First-principles data

r²SCAN+rVV10 gives an unsupported 2-cation-layer ZrO₂ (001) slab cleaved from the centrosymmetric orthorhombic Pbcn phase (indexing cell: 5.0 × 5.6 × 5.2 Å, adsorbates: none) (remark: not checked against measurements; the Pbcn crystal isn't quite a minimum; the film left that phase as it relaxed, and what it became depends on the search) an excess stress per surface in the direction of the 5.03 Å cell edge (positive values tensile) of 0.60 N/m, an excess stress per surface transverse to the 5.03 Å cell edge (positive values tensile) of 2.49 N/m and a magnitude of the shear component of the excess stress per face along the 5.03 Å axis of 4.46 N/m.